At the DFT-r2SCAN level, a neutral Si-site vacancy (next to 9 Si, 2 Ti and 3 Zr) in ZrTiSi4 (space group F222) (36-atom cell, from the pure elements) shows an energy of formation of 2.3 eV. According to PBE+D3(BJ), a neutral In vacancy (site 2 of 3) in In7Bi (space group P-6m2) (24-atom cell, In-rich) (remark: doubtful: it includes the strain energy of another functional's geometry) has an energy of formation of 0.4 eV. At the DFT (LDA) level, a neutral Te-site vacancy (next to 3 Pb and 3 Sn) in PbCdSnTe3 (space group P3m1) (24-atom cell, from the pure elements) (remark: doubtful) shows an energy of formation of 1.9 eV. According to DFT-PBEsol, a neutral B-site vacancy in hexagonal titanium diboride (24-atom cell, B-rich) has an energy of formation of 3.7 eV. According to r²SCAN+D3(BJ)-ATM, a neutral Ga-site vacancy (site 6 of 6) in Ga2PAs (space group Pm) (24-atom cell, from the pure elements) (remark: doubtful) has an energy of formation of 4.3 eV. According to PBE+D3(BJ), a neutral Pb-site vacancy (site 2 of 2) in MgPb3I8 (space group P2/m) (24-atom cell, from the pure elements) has an energy of formation of 3.3 eV. At the DFT-PBE level, a neutral Al-site vacancy (site 3 of 5) in GaAl5P6 (space group P3m1) (36-atom cell, from the pure elements) (remark: doubtful: it includes the strain energy of another functional's geometry) shows an energy of formation of 4.9 eV. According to DFT-PBE, a neutral Na-site vacancy (next to 3 Cl and 3 I) in Na3Li3Cl4I2 (space group P2/m) (24-atom cell, from the pure elements) (remark: doubtful: it includes the strain energy of another functional's geometry) has an energy of formation of 2.6 eV.